{"formula": "dried amorphous SiO2, with strained, exposed Si and 1.4 free OH per nm²", "case": "C atom (in C3H8N; bonded to 3 H and N) of reacted Zr(NEtMe)4 (split into C9H24N3Zr (on O and Si) and C3H8N (on Si)), coverage 0.69 per nm²", "xc": "HSE06 ΔSCF on r²SCAN+rVV10 geometries", "remark": "not checked against measurements; one small patch, and a learned potential made the glass; the surface is metastable, as it has a lower form; other products may be lower", "core-level C 1s binding-energy shift (relative to C bonded to 3 H and N in gaseous Zr(NEtMe)4) [eV]": -0.51}